interstitial C near the interface of nitrided SiO2 on the polar faces of 4H-SiC (5.4 Å into the 4H-SiC from interface 2, the C face, (000-1), of 4H-SiC against nitrided SiO2, bonded to 1 C + 2 Si at charge +2, bonded to 4 Si at charge -2) was studied in HSE06 (remark: one site in one model; this method missed its lab check), where its vertical level above valence band of 4H-SiC (charge +2 to +1) equals 1.28 eV, its relaxation energy after the vertical transition (charge +2 to +1) equals 0.54 eV, its vertical level above valence band of 4H-SiC (charge +1 to +2) equals 0.21 eV, its relaxation energy after the vertical transition (charge +1 to +2) equals 0.54 eV and its mass-weighted displacement ΔQ between the charge states (+2/+1) equals 1.2 amu^½ Å.